First-principles data

| Compound | Functional | Remark | Migration barrier of the pair of substitutional Mg and a vacancy on Ir sites (along [001]) [eV] | Migration barrier of the pair of substitutional Mg and a vacancy on Ir sites (along [1-20]) [eV] | Migration barrier of the Mg interstitial or interstitialcy (along [001]) [eV] | Migration barrier of the Mg interstitial or interstitialcy (along [1-20]) [eV] |
|---|---|---|---|---|---|---|
| Mg diffusion along the Σ5 (210)[001] symmetric tilt grain boundary in fcc Ir | DFT (PBEsol) | the same calculation in r2SCAN missed its lab check | 2.44 | 2.65 | 1.71 | 2.12 |